First-principles data

At the HSEsol level, Sb substituting for Te (SbTe) in Ga2TeSe in P-6m2, no. 187 (1 of 8 replaced) shows a calculated energy separation between the highest filled and lowest empty states of 0.000 eV.

At the HSE06 level, the neutral In vacancy (VIn) (site 6 of 7) in In7P2As2Sb3 in P1, no. 1 (28-site supercell) shows a calculated energy separation between the highest filled and lowest empty states of 0.000 eV.

At the DD-r²SCANH level, Ca substituting for In (CaIn) in corundum-type In2O3 in R-3c, no. 167 (1 of 16 replaced) shows a calculated energy separation between the highest filled and lowest empty states of 0.000 eV, a net spin magnetization integrated over the cell of 1 μ_B and a maximum atom-resolved spin moment of 0.121 μ_B.

At the TM level, a neutral N vacancy (site 3 of 5) in Ga5AlN5P in Cm (36-atom cell) shows a calculated energy separation between the highest filled and lowest empty states of 0.000 eV.

At the DD-r²SCANH level, a neutral Al vacancy in Cd4Al6O12S in I-43m (46-atom cell) shows a calculated energy separation between the highest filled and lowest empty states of 2.733 eV, a net spin magnetization integrated over the cell of 3 μ_B and a maximum atom-resolved spin moment of 0.621 μ_B.

At the HSEsol level, W substituting for Cu (WCu) in delafossite CuAlO2 in R-3m, no. 166 (1 of 16 replaced) shows a calculated energy separation between the highest filled and lowest empty states of 1.288 eV, a net spin magnetization integrated over the cell of 4.993 μ_B and a maximum atom-resolved spin moment of 2.991 μ_B.

At the sX-LDA level, a neutral Te interstitial in Mo4SSe6Te in P3m1 (48-atom cell) (remark: doubtful: the cells may differ in a second way, such as a distortion that only some of them made, so their differences needn't come from the stated change) shows a calculated energy separation between the highest filled and lowest empty states of 0.074 eV.

At the HSE06 level, LiSnAs in R-3m, no. 166 shows a calculated energy separation between the highest filled and lowest empty states of 0.000 eV.

According to PBEsol, the neutral Sn vacancy (VSn) in SnGeSi6 in Pmm2, no. 25 (32-site supercell) has a calculated energy separation between the highest filled and lowest empty states of 0.000 eV.

At the HSE06 level, P substituting for O (PO) (site 1 of 3) in a sheet of AsO2 (1 of 16 replaced) shows a calculated energy separation between the highest filled and lowest empty states of 2.314 eV, a net spin magnetization integrated over the cell of 1 μ_B and a maximum atom-resolved spin moment of 0.385 μ_B.

According to r²SCAN, Sb substituting for Sn (SbSn) (site 2 of 2) in SnGe5 in P1, no. 1 (1 of 6 replaced) has a calculated energy separation between the highest filled and lowest empty states of 0.000 eV.

At the BLYP level, Ga8As5Sb3 in Pmm2 shows a calculated energy separation between the highest filled and lowest empty states of 0.058 eV.

At the PBEsol level, Sn substituting for Sb (SnSb) (site 1 of 2) in SiSb4Te7 in P-3m1, no. 164 (1 of 12 replaced) shows a calculated energy separation between the highest filled and lowest empty states of 0.000 eV.

According to r²SCAN+rVV10, N substituting for O (NO) (site 5 of 5) in Co2B2O5 in P-1, no. 2 (1 of 20 replaced) has a calculated energy separation between the highest filled and lowest empty states of 0.440 eV.

According to PBEsol0, a neutral H interstitial defect (H_i) in Sr4HfO6 in R-3c, no. 167 (44-site supercell) has a calculated energy separation between the highest filled and lowest empty states of 0.000 eV.

At the TM level, In6AlSb7 in Imm2, no. 44 shows a calculated energy separation between the highest filled and lowest empty states of 0.153 eV.

At the r²SCAN0 level, In substituting for Sn (InSn) (site 2 of 2) in Hf3Sn2S5Se5 in P3m1, no. 156 (1 of 6 replaced) shows a calculated energy separation between the highest filled and lowest empty states of 0.000 eV.

At the HSE06 level, In substituting for Mg (InMg) in CaMgP in I4/mmm, no. 139 (1 of 10 replaced) shows a calculated energy separation between the highest filled and lowest empty states of 0.000 eV.

At the TM level, the neutral N self-interstitial (N_i) in CrN2 in P-6m2, no. 187 (36-site supercell) shows a calculated energy separation between the highest filled and lowest empty states of 0.000 eV.

At the SOGGA level, the neutral Ga vacancy (VGa) (site 6 of 7) in Ga7PAs6 in Cm, no. 8 (42-site supercell) shows a calculated energy separation between the highest filled and lowest empty states of 0.000 eV.

According to r²SCAN, a neutral Ga vacancy (site 5 of 5) in Ga5AlNP5 in Pm (24-atom cell) (remark: doubtful: the moment doesn't fit the electron count, so bands are partly filled on this k-mesh) has a calculated energy separation between the highest filled and lowest empty states of 0.000 eV.

According to HSE06, Mn substituting for Sn (MnSn) in rock-salt SnSe in Fm-3m, no. 225 (1 of 16 replaced) (remark: doubtful: the moment doesn't fit the electron count, so bands are partly filled on this k-mesh) has a calculated energy separation between the highest filled and lowest empty states of 0.000 eV, a net spin magnetization integrated over the cell of 5.25 μ_B and a maximum atom-resolved spin moment of 4.544 μ_B.

At the r²SCAN+rVV10 level, neutral antisite S on the Te sublattice (STe) in MoSTe in P-6m2, no. 187 (54-site supercell) shows a calculated energy separation between the highest filled and lowest empty states of 0.000 eV.

According to HSE06, CaLaAuSn in F-43m, no. 216 has a calculated energy separation between the highest filled and lowest empty states of 0.000 eV.